DFT results

Compound	Symmetry	Theory	Refractive index at 589 nm (at 12° from c)	Refractive index at 589 nm (along b)	Refractive index at 589 nm (at 15° from a)
Mo3(PO4)4	P2_1/c, #14	r²SCAN+U shifted to the HSE06 gap	1.94	1.95	2.18